ytterbium oxide bromide (YbOBr) (P4/nmm, No. 129); PBEsol with Hubbard-I f levels; computed gap in the Hubbard-I limit, where it is zero or a 4f level sets it 3.5 eV
YbAs2O4Cl (Pnc2, No. 30); PBEsol with Hubbard-I f levels; computed gap in the Hubbard-I limit, where it is zero or a 4f level sets it 3.2 eV